First-principles data

Formula; Symmetry; Case; Functional; Computed extent of occupied surface states into the band gap [eV]
ordered Cs0.5Li0.5Cl; P4/nmm; face: (0 0 1); a search for surface states (r²SCAN); 0.01
gamma-Ba4Ta2O9; P6_3/m; -; a search for surface states (r²SCAN); 0.04